Formula & Space group & Case & Theory & Remark & Result \\
\hline
Al$_2$CdGa$_2$MgO$_8$ & Imm2 & +1% [100] uniaxial strain & r²SCAN & - & strain energy 0.672 meV/atom; uniaxial tensile stress (negative in compression) 2.170 GPa \\
PbSSeSn & Pmm2 & -1.5% equibiaxial strain in (001) & LDA & - & strain energy 4.117 meV/atom; mean biaxial stress (tension positive) -1.745 GPa \\
Si$_4$TaTi$_3$ & Pmmm & +1.2% equibiaxial strain in (100) & MACE-MPA-0 (machine-learned potential) & - & strain energy 2.328 meV/atom; mean biaxial stress (tension positive) 2.105 GPa \\
demicheleite-(I) (BiSI) & Pnma & -4.5% uniaxial strain along [100] & r2SCAN+D3(BJ) & - & strain energy 6.312 meV/atom; uniaxial tensile stress (negative in compression) -1.421 GPa \\
γ-InSe & - & +1.6% [11$\bar{2}$0] uniaxial strain & HSE06+D3(BJ)-ATM & doubtful: it includes the strain energy of another functional's geometry & strain energy 3.139 meV/atom \\
HfV5CN5 & P3m1 & -2.4% biaxial strain in the (0001) plane & GFN1-xTB (tight binding) & doubtful: it relaxed to a cell whose proportions differ from the given one's by over 8% & strain energy 9.904 meV/atom; mean biaxial stress (tension positive) -8.742 GPa \\
zinc blende BN & - & -1.6% equibiaxial strain in (001) & MACE-MPA-0+D3(BJ) (machine-learned potential) & - & strain energy 6.587 meV/atom; mean biaxial stress (tension positive) -11.26 GPa \\
wurtzite AlAs & P63mc & -3% biaxial strain in the (0001) plane & GFN1-xTB (tight binding) & - & strain energy 18.08 meV/atom; mean biaxial stress (tension positive) -4.668 GPa \\
BiS2 & C2/m & +2% biaxial strain in the (001) plane, other dimensions held & PBE+D3 & - & strain energy 7.186 meV/atom; mean biaxial stress (tension positive) 2.237 GPa \\
K2NiF4-type Ca$_2$O$_4$Si & - & +1% equibiaxial strain in (110) & MACE-MPA-0 (machine-learned potential) & - & strain energy 2.501 meV/atom; mean biaxial stress (tension positive) 3.584 GPa \\
Ga$_3$In$_2$P$_5$ & R3m & -0.75% equibiaxial strain in (0001) & PET-OMat-S (machine-learned potential) & - & strain energy 1.173 meV/atom; mean biaxial stress (tension positive) -1.110 GPa \\
Li6PBi & P-6m2 & -0.75% biaxial strain in the (0001) plane & GGA-PBE & - & strain energy 0.647 meV/atom; mean biaxial stress (tension positive) -0.739 GPa \\